DFT results

Formula; Space group; Functional; Remark; Average electron effective mass [mₑ]
KLiHgSe2; I-4m2; MVS; -; 0.23
Cs2AgCl; P4/mmm; DFT (PBEsol); -; 0.35
ordered PbS0.2Se0.8; C2/m; hybrid DFT (HSE06); doubtful; 0.15
ZnSc2SSe3; P1; DFT (PBEsol); -; 1.15
RbTaOBr4; C2; HSE06+D3(BJ); -; 1.17
Ga4TeS3; P3m1; r2SCAN+D3(BJ); -; 0.21
Ba2La2O2Se3; C2/m; r2SCAN+D3(BJ)-ATM; -; 0.67
ordered Na0.8Li0.2I; Immm; DFT (PBEsol); -; 0.26
Ba3PbZr2O9; P-3m1; DFT (PBEsol); -; 0.64
Ba2RhTaO6; Fm-3m; DFT (r2SCAN); doubtful; 0.45
VIrGe; F-43m; DFT (r2SCAN); -; 0.42
SrPbO2; Pmc21; DFT-LDA; -; 0.26